Computed values

VPt8 (space group I4/mmm, no. 139) was studied in r²SCAN, where its reflectivity at 589 nm equals 75.52 %, its refractive index at a wavelength of 589 nm equals 2.606, its refractive index at a wavelength of 193 nm equals 1.228 and its extinction coefficient at 193 nm equals 1.569. Within rVV10, C12H16Cl2AgN4O8 (space group P-1, no. 2) (remark: doubtful: two programs disagree under rVV10) is found to have a calculated band-gap energy of 0.0 eV. HfTiTa2Se2Te6 (space group P1) was studied in HSE06+D3(BJ) (remark: doubtful: it includes the strain energy of another functional's geometry), where its formation energy equals -0.7 eV/atom. Within rVV10, CB4Cl6O (space group R3m, no. 160) (strained +4.5% in shear between [0001] and [11-20]) is found to have a total energy per atom referenced to zero strain of 0.580 meV per atom and a shear stress τ of 0.198 GPa. Within PET-OMat-S (machine-learned potential), TaCuGa2 (space group P4/mmm, no. 123) (remark: without LO-TO splitting) is found to have an ω_max(Γ) of 226 1/cm. Within SevenNet-0 (machine-learned potential), Fe4Pt4Ni (space group I4/mmm) is found to have a C11 of 192.0 GPa, a C12 of 105.7 GPa, a C13 of 125.8 GPa, a C33 of 186.1 GPa and a C44 of 54.07 GPa. Within HSE, Y3Os2Au (space group P4/mmm) is found to have a formation energy of -0.4 eV/atom. Within vdW-DF-cx, Ga2AlN2Sb (space group P63mc, no. 186) (1 GPa) (remark: doubtful) is found to have a density of states within about 0.4 eV of the Fermi energy of 0.192 states/eV per atom. Within HSE, V4TiC5 (space group R-3m, no. 166) ((0001) in-plane biaxial strain of -1%) is found to have a calculated band-gap energy of 0.0 eV. Within DD-RSH-CAM, SbF3 (Swarts reagent) (space group Ama2, no. 40) is found to have a calculated minimum direct band gap of 7.564 eV. ScMnPb (space group P4/nmm, no. 129) was studied in MS-PBEl, where its density of states within about 0.2 eV of the Fermi energy equals 0.718 states/eV per atom, its near-E_F spin polarization equals -33.73 % and its highest spin moment of any atom equals 3.560 Bohr magnetons. La2ScInO6 (space group P21/c) was studied in evGW0@r2SCAN, where its calculated band-gap energy equals 5.7 eV.